| compound | space group | case | functional | remark | solution energy (without zero-point energy) [eV] | solution energy (with zero-point energy from r2SCAN) [eV] |
|---|---|---|---|---|---|---|
| Al1 C1 Ti2 | P6_3/mmc | P at a vacancy trap on the C sublattice, P coordinated by 6 Ti, vacancy formation energy included, P from PH3 releasing H2, removed C referenced to elemental C | RPBE on rescaled r²SCAN geometries | not checked against measurements | 1.22 | 1.08 |